{"formula": "Cu8Sn", "sg": "I4/mmm", "xc": "MS1", "mean density of states in a window of roughly ±0.2 eV centred on E_F [states/eV per atom]": 0.292}
{"formula": "B11 TiAu", "sg": "P4/nmm", "xc": "PBEsol+DMFT", "largest paramagnetic-state d-shell local moment at long times [μ_B]": 0.136, "maximum short-time (τ = 0) d-shell moment [μ_B]": 1.659, "mass enhancement m*/m": 1.155}
{"formula": "Mn3Ni7", "sg": "C2/m", "xc": "HSE06", "remark": "not the ground state", "mean density of states in a window of roughly ±0.2 eV centred on E_F [states/eV per atom]": 0.247, "DOS spin polarization near E_F [%]": -14.40, "largest on-site spin moment [μ_B]": 3.934}
{"formula": "TiIr2B4", "sg": "Immm", "xc": "PBEsol", "volume [Å³/atom]": 9.4}
{"formula": "Ca3GeO5", "sg": "P-43m", "case": "-1.5% biaxial strain in the (001) plane, other dimensions held", "xc": "vdW-DF2", "ΔE vs. the undeformed cell [meV atom⁻¹]": 4.492, "average in-plane stress (tensile positive) [GPa]": -3.162}
{"formula": "ZnHg3P8", "sg": "C2/m", "xc": "LDA", "mean density of states in a window of roughly ±0.4 eV centred on E_F [states/eV per atom]": 0.191}
{"formula": "PbZrTi2O7", "sg": "P21/m", "case": "on the lattice of PbHf2ZrO7", "xc": "HSE06", "theoretical band gap [eV]": 3.94}
{"formula": "Cu2Sn2Te3", "sg": "P21/c", "case": "at 4 GPa", "xc": "PBEsol", "maximum distance from Cu to its first-shell neighbors [angstrom]": 2.847, "dilatation ΔV/V [%]": -7.728}